Calculated properties

CdSnSiO₅ (C2/c), pressure: 8 GPa by DFT-PBEsol → volume per atom 11.4 Å3/atom
Sc₂Ge (P4/nmm) by DFT-HSE06 → volume per atom 20.7 Å3/atom
BaMnSO (P2₁/m) by DFT-r2SCAN → volume per atom 20.2 Å3/atom
Ca₂PdAu (Amm2) by rSCAN → volume per atom 24.4 Å3/atom